Calculated properties

unimolecular rate theory on ωB97M-V//PBE0-D3(BJ) run on gaseous Al(N(CH3)2)2Br, N2 bath gas at 100 Pa, reactant at 10 Pa (remark: this method missed its lab check on main-group rates) finished: log10 of the total first-order rate constant for one-step unimolecular decomposition, in s⁻¹, at 100 °C = -11.2, log10 of the total first-order rate constant for one-step unimolecular decomposition, in s⁻¹, at 200 °C = -5.9, log10 of the total first-order rate constant for one-step unimolecular decomposition, in s⁻¹, at 300 °C = -2.5, log10 of the total first-order rate constant for one-step unimolecular decomposition, in s⁻¹, at 400 °C = -0.1, decomposition temperature at a total one-step unimolecular rate of 0.01 s⁻¹ = 320 °C
unimolecular rate theory on PBE0-D3(BJ) run on gaseous Al(N(CH3)2)Br2, N2 bath gas at 100 Pa, reactant at 10 Pa (remark: the same calculation in ωB97M-V missed its lab check on main-group rates) finished: log10 of the total first-order rate constant for one-step unimolecular decomposition, in s⁻¹, at 100 °C = -9.1, log10 of the total first-order rate constant for one-step unimolecular decomposition, in s⁻¹, at 200 °C = -4.3, log10 of the total first-order rate constant for one-step unimolecular decomposition, in s⁻¹, at 300 °C = -1.2, log10 of the total first-order rate constant for one-step unimolecular decomposition, in s⁻¹, at 400 °C = 1.0, decomposition temperature at a total one-step unimolecular rate of 0.01 s⁻¹ = 270 °C
unimolecular rate theory on r2SCAN-D4//PBE0-D3(BJ) run on gaseous SiH2I2, N2 bath gas at 100 Pa, reactant at 10 Pa (remark: the same calculation in ωB97M-V missed its lab check on main-group rates) finished: log10 of the total first-order rate constant for one-step unimolecular decomposition, in s⁻¹, at 100 °C = -21.4, log10 of the total first-order rate constant for one-step unimolecular decomposition, in s⁻¹, at 200 °C = -14.1, log10 of the total first-order rate constant for one-step unimolecular decomposition, in s⁻¹, at 300 °C = -9.3, log10 of the total first-order rate constant for one-step unimolecular decomposition, in s⁻¹, at 400 °C = -6.1, decomposition temperature at a total one-step unimolecular rate of 0.01 s⁻¹ = 600 °C
unimolecular rate theory on ωB97M-V//PBE0-D3(BJ) run on gaseous RhO2, N2 bath gas at 100 Pa, reactant at 10 Pa (remark: this method missed its lab check on main-group rates; unsure, as CCSD(T) disagrees; spin-contaminated) finished: log10 of the total first-order rate constant for one-step unimolecular decomposition, in s⁻¹, at 100 °C = -28.6, log10 of the total first-order rate constant for one-step unimolecular decomposition, in s⁻¹, at 200 °C = -20.6, log10 of the total first-order rate constant for one-step unimolecular decomposition, in s⁻¹, at 300 °C = -15.5, log10 of the total first-order rate constant for one-step unimolecular decomposition, in s⁻¹, at 400 °C = -11.9